formula & symmetry & case & theory & remark & result \\
\hline
alpha-Al$_2$O$_3$ & - & $\mathrm{Si_{Al}}$–$\mathrm{La_{Al}}$ complex, charge -1, atom: O with 1 Si at 1.69 Å, 2 Al at 1.87 to 2.01 Å and 1 La at 2.42 Å, 1.7 Å from the defect & r2SCAN ΔSCF & such values missed their lab check & O 1s core-level shift relative to the perfect crystal -0.02 eV; initial-state component of the oxygen 1s XPS chemical shift, referenced to the defect-free host 0.26 eV; screening contribution to the O 1s binding-energy shift with respect to the pristine crystal -0.28 eV \\
a-InGaZnO (In:Ga:Zn = 5:1:3) & - & 13 O atoms (those within 4 Å of the defect) at interstitial H (charge -1; as H on metal; nearest metals Zn at 1.7 Å, Zn at 1.9 Å, In at 2.3 Å, Ga at 2.4 Å and Zn at 3.1 Å) & r²SCAN & not checked against measurements; a learned potential made the glass; usually not the lowest form at this charge; without the cell's charged background, about 0.2 eV higher per unit of positive charge & mean initial-state chemical shift in O 1s binding energy with respect to the same sites in the defect-free host -0.01 eV \\
monoclinic HfO2 & P21/c & Ca on Hf's site next to S on O's site, charge +2, at a 3-fold site of O, C1 symmetry & HSE06 at r2SCAN's lattice & - & interatomic distance d_S–O from the defect S, averaged over 2 adjacent O atoms 1.626 Å \\
α-cristobalite SiO$_2$(101) slab bearing 4.9 single silanols (≡Si-OH) per square nanometer of surface & - & band of the C-H stretch of CH bonded to two C and Ir (mixed with the antisymmetric C-H stretch of CH2 bonded to two C; 5 modes per cell) at the reacting site after the step O-H* + Ir(EtCp)(cod) → O-Ir(cod)* + EtCpH (cod = 1,5-cyclooctadiene), 1.6 nm² supercell & r2SCAN+rVV10 & such values missed their lab check in r2SCAN+rVV10; the product may have lower forms & intensity-weighted average harmonic wavenumber 3059 cm-1; ν$_{anh}$ (Morse estimate) 2926 cm-1; harmonic wavenumber after deuteration (H → D) 2263 cm-1 \\